At the transition-state theory on optB88-vdW//r²SCAN+rVV10 level, tricarbonyl(trimethylenemethane)ruthenium adsorbed on a full inhibitor layer of butylphosphonic acid (bound by BuPO3H2 + OH* → PC4H10O3* + H2O; 3.4 per nm²), less one molecule per cell, on amorphous MoO3 with 4.1 OH per nm² (a model of molybdenum's native oxide) (1.46 nm² cell, gas at 10 Pa) (remark: not checked against measurements; a structure isn't fully relaxed; one patch of a glass that a learned potential made; the reference layer relaxed to a lower form; with estimated vibrations) shows a lg θ$_{eq}$ for molecular adsorption at 250 °C, with no reactions considered of -6.0.
According to transition-state theory on optB88-vdW//r²SCAN+rVV10, tris(cyclopentadienyl)lanthanum adsorbed on a full inhibitor layer of aniline (bound by aniline + OH* → C6H6N* + H2O; 4.2 per nm²), less one molecule per cell, on amorphous HfO$_2$ with 6.7 OH/nm² (cell footprint 1.19 nm², gas pressure set to 10 Pa) (remark: not checked against measurements; one patch of a glass that a learned potential made; with estimated vibrations) has a lg θ$_{eq}$ for molecular adsorption at 250 °C, with no reactions considered of -3.2.
At the transition-state theory on HSE06-D3(BJ)//r²SCAN+rVV10 level, tricarbonyl(trimethylenemethane)ruthenium adsorbed on SiC (4H polytype, (0001) surface, one H bound to each top Si) (cell footprint 0.98 nm², gas pressure set to 10 Pa) (remark: not checked against measurements; on the hexagonally stacked one of this polytype's two terraces) shows a lg θ$_{eq}$ for molecular adsorption at 250 °C, with no reactions considered of -9.3.
At the transition-state theory on rev-vdW-DF2//r²SCAN+rVV10 level, tetrakis(dimethylamido)hafnium adsorbed on bare tetragonal W$_2$N(001), β-Mo$_2$N-type (cell footprint 1.46 nm², gas pressure set to 10 Pa) (remark: not checked against measurements; its electronic state is in doubt; the slab has a lower form) shows a lg θ$_{eq}$ for molecular adsorption at 250 °C, with no reactions considered of 0.0.
According to transition-state theory on r²SCAN+rVV10, (cyclopentadienyl)tris(dimethylamido)hafnium adsorbed on a full inhibitor layer of octylphosphonic acid (bound by OctPO3H2 + OH* → PC8H18O3* + H2O; 4.1 per nm²), less one molecule per cell, on amorphous SiO$_2$ with 4.1 OH/nm² (cell footprint 1.45 nm², gas pressure set to 10 Pa) (remark: not checked against measurements; one patch of a glass that a learned potential made; the reference layer relaxed to a lower form; the slab has a lower form; with estimated vibrations) has a lg θ$_{eq}$ for molecular adsorption at 250 °C, with no reactions considered of -7.8.
At the transition-state theory on optB88-vdW//r²SCAN+rVV10 level, HfCl4 adsorbed on a full inhibitor layer of phenol (bound by phenol → C6H5O* + ½ H2; 4.7 per nm²), less one molecule per cell, on clean (111) surface of copper (cell footprint 1.48 nm², gas pressure set to 10 Pa) (remark: not checked against measurements; the inhibitors move aside, over an unknown barrier; with estimated vibrations) shows a lg θ$_{eq}$ for molecular adsorption at 250 °C, with no reactions considered of -7.0.
At the transition-state theory on rev-vdW-DF2//r²SCAN+rVV10 level, tetrakis(dimethylamido)hafnium adsorbed on a full inhibitor layer of 3-hexyne (bound by hexyne + H* → C6H11*; 3.1 per nm²), less one molecule per cell, on TiN(111) covered by a complete O layer continuing the N sublattice, with H on one third of the O atoms (cell footprint 1.62 nm², gas pressure set to 10 Pa) (remark: not checked against measurements; with estimated vibrations) shows a lg θ$_{eq}$ for molecular adsorption at 250 °C, with no reactions considered of -10.9.
At the transition-state theory on r²SCAN+rVV10 level, tetrakis(dimethylamido)hafnium adsorbed on β-Si3N4(0001) with 6.0 Cl and 6.0 NH per nm² (1.50 nm² cell, gas at 10 Pa) (remark: not checked against measurements) shows a lg θ$_{eq}$ for molecular adsorption at 250 °C, with no reactions considered of -10.2.
According to transition-state theory on rev-vdW-DF2//r²SCAN+rVV10, H2 adsorbed on a full inhibitor layer of acetylacetone (enol) (bound by Hacac → C5H7O2* + ½ H2; 2.7 per nm²) on clean (0001) surface of cobalt (cell footprint 1.47 nm², gas pressure set to 10 Pa) (remark: r2SCAN+rVV10 missed its lab check on layers' densities and losses) has a lg θ$_{eq}$ for molecular adsorption at 250 °C, with no reactions considered of -8.1.
At the transition-state theory on ωB97M-V//r²SCAN+rVV10 level, MoO2Cl2 adsorbed on a full inhibitor layer of trimethoxy(phenyl)silane (bound by SiPh(OMe)3 + H* → SiC8H11O2* + CH4O; 1.8 per nm²) on amorphous Al$_2$O$_3$ with 7.2 OH/nm² (cell footprint 1.11 nm², gas pressure set to 10 Pa) (remark: not checked against measurements; one patch of a glass that a learned potential made; the slab has a lower form; with estimated vibrations) shows a lg θ$_{eq}$ for molecular adsorption at 400 °C, with no reactions considered of -8.1.
According to transition-state theory on r²SCAN+rVV10, H2O adsorbed on a full inhibitor layer of isopropanol (bound by iPrOH → C3H7O* + ½ H2; 3.8 per nm²) on bare Ru(0001) (1.57 nm² cell, gas at 10 Pa) (remark: this method missed its lab check on layers' densities and losses; includes a rearrangement of the surface) has a lg θ$_{eq}$ for molecular adsorption at 250 °C, with no reactions considered of -6.7.
According to transition-state theory on r²SCAN+rVV10, MoOCl4 adsorbed on a full inhibitor layer of butanethiol (bound by BuSH → C4H9S* + ½ H2; 6.1 per nm²), less one molecule per cell, on bare W(110) (1.48 nm² cell, gas at 10 Pa) (remark: not checked against measurements; the reference layer relaxed to a lower form; with estimated vibrations) has a lg θ$_{eq}$ for molecular adsorption at 400 °C, with no reactions considered of 0.0.
At the transition-state theory on optB88-vdW//r²SCAN+rVV10 level, tetrakis(dimethylamido)hafnium adsorbed on a full inhibitor layer of acetic acid (bound by AcOH → C2H3O2* + ½ H2; 7.2 per nm²), less one molecule per cell, on clean (111) surface of platinum (cell footprint 1.67 nm², gas pressure set to 10 Pa) (remark: not checked against measurements; the inhibitors move aside, over an unknown barrier; with estimated vibrations) shows a lg θ$_{eq}$ for molecular adsorption at 250 °C, with no reactions considered of -3.9.
At the transition-state theory on r²SCAN+rVV10 level, H2 adsorbed on AlN(0001), with NH2 on three in four of the top Al atoms and NH3 on the rest, carrying the product of Mo(cht)(CO)3 → Mo(cht)(CO)2* + CO (cell footprint 1.00 nm², gas pressure set to 10 Pa) (remark: not checked against measurements; the polar slab has an unscreened field) shows a lg θ$_{eq}$ for molecular adsorption at 250 °C, with no reactions considered of -7.2.
According to transition-state theory on r²SCAN+rVV10, (cyclopentadienyl)indium adsorbed on a full inhibitor layer of aniline (bound by aniline → C6H6N* + ½ H2; 2.6 per nm²), less one molecule per cell, on clean (110) surface of molybdenum (cell footprint 1.54 nm², gas pressure set to 10 Pa) (remark: not checked against measurements; with estimated vibrations) has a lg θ$_{eq}$ for molecular adsorption at 250 °C, with no reactions considered of 0.0.
According to transition-state theory on r²SCAN+rVV10, tetrakis(dimethylamido)hafnium adsorbed on a full inhibitor layer of ethanol (bound by EtOH + OH* → C2H5O* + H2O; 5.7 per nm²) on wurtzite CoO(0001) with 5.7 bridging OH per nm² (a model of cobalt's native oxide) (1.40 nm² cell, gas at 10 Pa) (remark: not checked against measurements; with estimated vibrations) has a lg θ$_{eq}$ for molecular adsorption at 250 °C, with no reactions considered of -9.7.
At the transition-state theory on HSE06-D3(BJ)//r²SCAN+rVV10 level, bis(acetylacetonato)dicarbonylruthenium adsorbed on amorphous TiO$_2$ with 4.1 OH/nm² (cell footprint 1.46 nm², gas pressure set to 10 Pa) (remark: not checked against measurements; a lower, reacted state exists; one patch of a glass that a learned potential made) shows a lg θ$_{eq}$ for molecular adsorption at 250 °C, with no reactions considered of -3.2.
At the transition-state theory on r²SCAN+rVV10 level, bis(ethylbenzene)molybdenum adsorbed on bare cubic TaN(100), distorted (1.54 nm² cell, gas at 10 Pa) (remark: not checked against measurements; a structure isn't fully relaxed; the adsorbed molecule has a nearly broken bond; the ideal slab's distortion is peculiar to this cell) shows a lg θ$_{eq}$ for molecular adsorption at 250 °C, with no reactions considered of -0.1.
At the transition-state theory on HSE06-D3(BJ)//r²SCAN+rVV10 level, tricarbonyl(trimethylenemethane)ruthenium adsorbed on a full inhibitor layer of ethanol (bound by EtOH + OH* → C2H5O* + H2O; 4.5 per nm²) on hydroxylated ($\bar{1}$11) surface of monoclinic ZrO$_2$, with 4.5 bridging OH groups per nm² (cell footprint 1.33 nm², gas pressure set to 10 Pa) (remark: not checked against measurements; with estimated vibrations) shows a lg θ$_{eq}$ for molecular adsorption at 250 °C, with no reactions considered of -8.5.
According to transition-state theory on HSE06-D3(BJ)//r²SCAN+rVV10, bis(ethylcyclopentadienyl)ruthenium adsorbed on La$_2$O$_3$(0001) (hexagonal, hydroxylated, 10.0 OH/nm²) (cell footprint 1.20 nm², gas pressure set to 10 Pa) (remark: not checked against measurements; the slab has a lower form; the surface has many forms, and lower ones may exist) has a lg θ$_{eq}$ for molecular adsorption at 250 °C, with no reactions considered of -2.7.
According to transition-state theory on HSE06-D3(BJ)//r²SCAN+rVV10, MoCl5 adsorbed on a full inhibitor layer of (dimethylamino)trimethylsilane (bound by SiMe3(NMe2) + H* → SiC3H9* + C2H7N; 2.3 per nm²) on hydroxylated rutile SnO$_2$(110) carrying 4.7 terminal OH per nm² and 4.7 bridging OH per nm² (cell footprint 1.29 nm², gas pressure set to 10 Pa) (remark: not checked against measurements; sensitive to the slab's thickness; with estimated vibrations) has a lg θ$_{eq}$ for molecular adsorption at 400 °C, with no reactions considered of -9.7.